| Crystal | Symmetry | System | Method | Remark | Result |
|---|---|---|---|---|---|
| MgAu2Sn | P4/mmm | neutral Mg antisite on the Sn site, 32-atom cell | DFT-LDA | - | density of states within about 0.4 eV of the Fermi energy 0.317 states/eV per atom |
| Li2PbSnS2Se2 | C2 | As substituting for S, 1 in 8 | MS0 | - | total spin magnetic moment of the cell 0.999 μB; max. atomic spin moment m_s 0.289 μB |
| Pd3Au4Cu(010) slab | C2/m | 8.0 Å film | r2SCAN meta-GGA | - | vacuum work function 5.25 eV |
| La2Pt6Zn | - | (0001) film, about 12 Å thick (on the ordered crystal's own axes), with Ni for the outermost Pt | HSE06 hybrid DFT | - | vacuum work function 4.32 eV |
| Ag3Pd3Cd2 | Fmmm | - | SevenNet-l3i5 (machine-learned potential) | - | Debye characteristic temperature from elastic data 218.2 K |
| BaPb2F5I | P4/nmm | (100) surface, 9.0 Å film | r2SCAN meta-GGA | - | E_vac − E_CBM 3.23 eV |
| Cs2NpBr6 | Fm-3m | - | GGA-PBEsol | not the ground state | max. atomic spin moment m_s 2.946 μB |
| PuZn2 | Fd-3m | Hf dopant on a Pu site, 1 in 8 | GGA-PBEsol | - | ΔE_sub 0.46 eV |
| Ba3SrAg | Pm-3m | - | PET-MAD-S 1.6 (machine-learned potential) | - | formation energy from the elements -0.05 eV per atom |
| Au3Sn2Sb | - | film with its surfaces parallel to the (110) planes, about 13 Å thick (on the ordered crystal's own axes), with Ge for the outermost Sn | MS-B86bl | - | computed energy band gap 0.00 eV |
| La4AgGa | P4/mcc | neutral La vacancy, 24-atom cell, from the pure elements | GGA-PBEsol | - | formation enthalpy 1.79 eV |
| VPd3 | Pm-3m | Y dopant on a Pd site, 1 in 24 | r2SCAN meta-GGA | doubtful | ΔE_sub -0.29 eV |
| Ti5Cu2Ni | I4/mmm | - | r²SCAN+rVV10 | - | formation energy from the elements -0.04 eV per atom |
| Ca6TiO8 | Fm-3m | - | vdW-DF-C09 | doubtful: it includes the strain energy of another functional's geometry | formation energy from the elements -3.46 eV per atom |
| Au3AgCu2(110) slab | P4/mmm | 8.0 Å film | HSE06 hybrid DFT | doubtful | vacuum work function 4.66 eV |
| Ta2V3Co | R-3m | Ti substituting for V, 1 in 12 | r2SCAN meta-GGA | - | density of states within about 0.4 eV of the Fermi energy 0.998 states/eV per atom |
| FePt3Cu4 | P-1 | - | PBEsol+DMFT | - | computed energy band gap 0.00 eV |
| AgF3 | Pnma | (100) surface, 8.6 Å film | SOGGA | doubtful: it includes the strain energy of another functional's geometry | surface energy γ 0.39 J/m^2 |
| PtGaSi | P4/nmm | neutral Pt antisite on the Si site, 24-atom cell | MS0 | - | density of states within about 0.4 eV of the Fermi energy 0.366 states/eV per atom |
| Pt5Al(10-10) slab | P-62m | 8.3 Å film | GGA-PBEsol | - | surface energy γ 2.25 J/m^2 |
| defect antifluorite Li6CoO4 | - | - | WC | - | max. atomic spin moment m_s 2.405 μB |
| ordered NbSe1.5Te0.5 | P-6m2 | As dopant on a Te site, 1 in 6 | HSE06+D3(BJ) | - | density of states within about 0.4 eV of the Fermi energy 0.636 states/eV per atom |
| CsCrP2S7 | C2 | As dopant on a S site (site 1 of 4), 1 in 28 | SOGGA | doubtful: it includes the strain energy of another functional's geometry | ΔE_sub 1.77 eV |
| ordered Sn0.125Ge0.6875Si0.1875 | Pm | - | AM05 | - | computed HOMO-LUMO gap 0.000 eV |
| Ag2CdGeSe2Te2 | Fmm2 | - | GGA-PBEsol | - | computed HOMO-LUMO gap 0.000 eV |
| Zr4CoPd | P4/mcc | - | r2SCAN meta-GGA | - | density of states within about 0.4 eV of the Fermi energy 1.056 states/eV per atom |
| chalcopyrite AgAlS2 | I-42d | Ti substituting for Al, 1 in 8 | HLE17 | - | total spin magnetic moment of the cell 1 μB; max. atomic spin moment m_s 1.000 μB |
| In2TeS4(100) slab | I4/m | 14.5 Å film | HSE06 hybrid DFT | - | ionization potential 6.69 eV |
| Nb2VSi2 | P4/mbm | - | PET-OMat-S (machine-learned potential) | - | wavenumber of the lowest-lying optical phonon at the Brillouin zone centre (negative if imaginary) 107.1 cm-1 |
| Ir3Rh5Sn4 | Pm | - | PET-MAD-S 1.6 (machine-learned potential) | - | bulk modulus B_0 187 GPa |
| MgAl2O4 | I41/amd | Pt dopant on an Al site, 1 in 8 | N12 | - | computed widest DOS gap near the Fermi level E_F 1.497 eV; computed HOMO-LUMO gap 0.362 eV |
| YFeB | P4/nmm | - | PBEsol+SOC | - | density of states within about 0.2 eV of the Fermi energy 0.997 states/eV per atom; max. atomic spin moment m_s 0.808 μB; largest magnitude of the atomic orbital moment μ_L 0.041 μB |